Crystal, Case, Method, Remark, Additional specific resistance due to the solute [fΩ m²], Sharvin-corrected specific resistance [fΩ m²], Average electron reflection coefficient [%], G/A (Landauer) [×10¹⁵ S/m²]
C at the Σ3 (111)[1-10] symmetric tilt grain boundary in bcc Mo, "interstitial, 1.45 solute atoms per nm²", PBEsol + Landauer transport, the same calculation in r2SCAN missed its lab check on pure metals' clean boundaries; may not be converged, 0.052, 0.824, 50.8, 0.6163